Computed values

r2SCAN+rVV10 predicts that tetragonal P42/nmc ZrO2 with Ba substituting 3.12% of the cation sites and charge-compensating vacancies on 1.56% of the O sites (clamped to the polar phase's (001) plane at +1% biaxial strain, in its own lowest orientation, one quasi-random Zr31BaO63 cell) (remark: the tetragonal cell is distorted, and is tetragonal only on average) has an effective coordination number of barium of 7.3, a mean bond length of barium atoms of 2.606 angstrom, an effective coordination number of zirconium of 6.2, a mean bond length of zirconium atoms of 2.137 angstrom, an effective coordination number of oxygen of 3.1 and a mean bond length of oxygen atoms of 2.141 angstrom.